DFT (r2SCAN) predicts that fluorine at a Σ = 17 (410)[001] symmetrical tilt boundary in an fcc copper bicrystal (one impurity atom per 0.79 nm²) (remark: only its sign was checked against measurements) has a free-surface minus interface segregation energy per solute atom (Rice-Wang, negative = embrittling), with the solute at its as-cleaved surface site of -1.26 eV and a change in ideal work of separation per area, solute remaining where cleavage leaves it of -0.26 J/m².

DFT (PBEsol) gives the band of the skeletal bend at B bonded to two F and Mo (the higher in wavenumber of 2 such; one mode per cell) at the reacting site before the step F* + BF2* → BF3 (earlier: BF3 dissociates at its bond to F) on adsorbate-free Mo(110) (cell covering 1.1 square nanometres) (remark: such values missed their lab check in r2SCAN+rVV10) a harmonic wavenumber of 531 1/cm.

r²SCAN+rVV10 on rev-vdW-DF2 geometries gives an ordered monolayer of the aminosilane C8H21NSi (O-H* + R-SiMe2(NMe2) → O-SiMe2R* + HNMe2, R = butyl) on 4H-SiC(0001), with one OH on each top Si atom (remark: this kind of calculation missed its lab check; on the hexagonally stacked one of this polytype's two terraces; at one density or more, the reference surface relaxed to a lower form) a most stable coverage by energy per molecule (among 2.04, 2.44 and 3.05) of 2.04 molecules/nm².

DFT (r2SCAN) gives H diffusion along the (21-31) twin boundary in hcp Ru (remark: this method missed its lab check) a Q = E_f + E_m along [-12-1-3] (E_f = 0 if no defect must form) of 0.20 eV, an activation energy including any defect formation (in the plane, perpendicular to [-12-1-3]) of 0.69 eV, an activation energy in the easiest direction minus the bulk value of -0.32 eV and an activation enthalpy of s·δ·D_gb relative to volume diffusion, lowest-energy direction of -0.74 eV.

hybrid DFT (HSE06) gives the Si_Hf–V_O center in HfZrO4 (HZO) (space group Pc) (polar orthorhombic phase, Hf and Zr in alternate (001) planes, charge +1, spin 1/2, on the O site with 2 Hf and 2 Zr at a mean 2.19 Å, about C1 symmetry, nucleus: Zr with 6 O at 2.06 to 2.27 Å, 3.4 Å from the atom with the most spin) (remark: hardly checked against measurements for such a metal; this charge is never the stable one; much of the isotropic part may be the PAW potential's error; the isotropic part is numerically unsure by about 3 MHz; the orbital term is left out, and may be large; the isotropic part lacks core polarization) a ⁹¹Zr hyperfine interaction tensor eigenvalue closest to zero of 2.21 MHz, a zirconium-91 principal hyperfine coupling (intermediate in magnitude) of 6.47 MHz and an A(⁹¹Zr) principal value (largest in magnitude) of -21.7 MHz.

r²SCAN ΔSCF on r²SCAN+rVV10 geometries gives an N atom (bonded to 2 C and Sn; N-C 1.43 to 1.44 Å, N-Sn 2.13 Å) of intact adsorbed Sn(NMe2)4 on bare, distorted (100) surface of cubic TaN (at a coverage of 0.65/nm²) (remark: its lab check passed, but had no case like this; the thin slab distorts; the surface is metastable, as it has a lower form; the slab is probably too thin, so it may be 0.4 eV off; at best metastable, as a reacted form is lower) a N 1s binding energy (referenced to the Fermi level, calibrated to one measured line) of 398.80 eV, a ΔBE(N 1s) vs. the substrate peak of 0.38 eV, an initial-state part of BE(N 1s) − BE(substrate N 1s) of -0.66 eV and a core-hole screening contribution to the N 1s BE shift relative to the substrate signal of 1.04 eV.

HISS gives Cu substituting for In near the a-HfO2/a-In2O3 interface (3.2 Å into the a-In2O3 from interface 1) (remark: one site in one model; includes a wider rearrangement of the stack; involves a charge at which the stack's own anions bond to each other) an ε(+3/+2) − E_VBM, a-In2O3 of 1.39 eV and an ε(+2/+1) − E_VBM, a-In2O3 of 1.60 eV.

DFT (PBEsol) predicts that the band of the antisymmetric deformation of CH3 bonded to Si (6 modes per cell) at the reacting site after the step SiMe3(NMe2) → SiMe3* + NMe2* on O/W(110) (2×1), 0.5 ML in threefold hollow sites (cell covering 1.1 square nanometres) (remark: such values missed their lab check in r2SCAN+rVV10; the product may have lower forms) has an intensity-weighted average harmonic wavenumber of 1381 1/cm.

PBEsol on HSE06 geometries predicts that N on O's site next to a vacancy of In in bixbyite In2O3 (space group Ia-3) (charge +1, spin 1/2, on the In site with 6 O at a mean 2.19 Å, about C1 symmetry) (remark: this charge is never the stable one) has a total spin population on the In atoms of 0.08 electrons, a total spin population on the N atoms of 0.58 electrons and a total spin population on the O atoms of 0.34 electrons.

hybrid DFT (HSE06) gives the H_i–H_i center in ZrSiO4 (zirconium orthosilicate) (space group I41/amd) (charge -1, spin 1/2, about C1 symmetry, nucleus: Zr with 8 O at 2.15 to 2.30 Å and 2 H at 2.29 to 2.46 Å, 3.63 Å from the atom with the most spin) (remark: this charge is never the stable one) an integrated spin magnetization in the atom's Voronoi volume of 0.101 electrons, a s-orbital spin population in the atom's PAW sphere of 0.009 electrons and a d-projected spin magnetization within the atom's PAW sphere of 0.085 electrons.

DD-PBE0 on HSE06 geometries gives the N_O–N_O center in monoclinic zirconium oxide (charge +3, spin 1/2, on the O site with 3 Zr at a mean 2.09 Å and the O site with 3 Zr at a mean 2.09 Å, about C1 symmetry, nucleus: Zr with 6 O at 2.04 to 2.26 Å and 1 N at 2.49 Å, 2.49 Å from the atom with the most spin) a ⁹¹Zr quadrupole coupling constant C_Q of -53.2 MHz and an integrated spin magnetization in the atom's Voronoi volume of 0.021 electrons.

RPBE//rev-vdW-DF2 gives the reaction Ni(CH2CHCH2)* + H* → Ni* + CH3CHCH2* on Ni/Si-terminated NiSi(010) (axes b < a < c) (remark: this method puts whole depositions too far uphill) a reaction energy relative to isolated adsorbed species, without coadsorbate interactions of -0.34 eV.

rev-vdW-DF2//r²SCAN+rVV10 gives SiHCl3 on 1 ML H-capped Si(110) (one H atop each top Si) (intact molecule, surface coverage 0.80 nm^-2) (remark: not checked against measurements) an adsorption energy, negative when adsorption is favourable of -0.29 eV.

r²SCAN molecular dynamics gives one impact of a neutral 50 eV Ar atom on reconstructed, unterminated β-Si3N4(0001) slab (incident 30° off normal, on a line 0.99 Å from N 1.7 Å below the top and 1.98 Å from Si 1.9 Å below the top, slab at 0 K, depth measured down from the highest host atom, negative above it) (remark: one trajectory, not a mean) a kinetic energy of the substrate at t = 29.4 fs of 12.43 eV, a kinetic energy of the substrate at t = 30.5 fs of 13.49 eV, a kinetic energy of the substrate at t = 63.5 fs of 10.86 eV, a kinetic energy of the substrate at t = 130.8 fs of 11.11 eV, a kinetic energy of the substrate at t = 176.8 fs of 10.07 eV and a kinetic energy of the substrate at t = 215.7 fs of 6.85 eV.

ωB97M-V/C-PCM//B3LYP-D4 predicts that the aqueous oxidation of the Si-Si bond of Si(OH)-Si at a corner of a ten-atom cage cut from silicon and capped with H, as on a (111) face (a cluster model of silicon) by peracetic acid with HF (microsolvated with 3 more H2O, 1 mol/L etchant, pre-formed etchant complex, alternative route, oxidation in a single step) (remark: this method missed its lab check) has an overall free-energy barrier ΔG‡ (25 °C, largest climb from the reactants or any earlier minimum) of 107.5 kJ/mol.

DFT (r2SCAN) gives Rh diffusion by exchange with a vacancy in IrSi (iridium monosilicide) (space group Pnma) (Rh on an Si site next to an Si vacancy, the lowest-energy complex having Rh shifted to Ir's site, axis order b < a < c) (remark: not checked against measurements; the host rearranges differently round the pair and the lone vacancy) a binding energy of the solute–vacancy pair (positive values mean binding) of 0.53 eV.